Computed values

* W2Se3Te [P3m1], at 4 GPa: rev-vdW-DF2 lattice constant a 3.314 Å, lattice constant c 12.78 Å, density 9.999 g/cm³, mean distance to the nearest neighbour 2.566 Å
* Ta2O5 (ditantalum pentoxide) [#25]: PBEsol hole mass (harmonic mean over directions) 1.855 m_e